Computed values

[HSE06 hybrid DFT] Li₂SnGeSe₂S₂ (Fmm2): enthalpy of formation = -0.79 eV atom⁻¹
[PBEsol+DMFT] Nb3In (P63/mmc): largest lasting magnetic moment of any d shell in the paramagnetic regime = 0.180 μ_B, largest instantaneous d-electron local moment = 1.744 μ_B, mass enhancement m*/m = 1.142
[DFT (PBEsol)] Zr3SiC (Pm-3m) (remark: without LO-TO splitting): highest optical phonon frequency at Γ = 604 1/cm
[DFT (PBEsol)] AlB₂N₃ (Imm2), +2% equibiaxial strain in (010): V/N = 7.5 Å^3/atom
[r2SCAN meta-GGA] LiCu₃SSe (P3m1): hole effective mass (harmonic mean over directions) = 0.620 mₑ
[DFT-LDA] RbK₂InCl₄ (P2/m), +1.5% equibiaxial strain in (001): strain energy per atom = 0.971 meV per atom, mean in-plane stress (negative in compression) = 0.345 GPa
[HSE06 hybrid DFT] RbK₃Zn₂As₂H₂ (Pm), -2.4% axial strain in the [001] direction: calculated direct gap E_g,dir = 2.566 eV
[r2SCAN meta-GGA] MgZn₂In₂O₆ (R3m), +2% equibiaxial strain in (11-20): strain energy per atom = 5.937 meV per atom, mean in-plane stress (negative in compression) = 3.771 GPa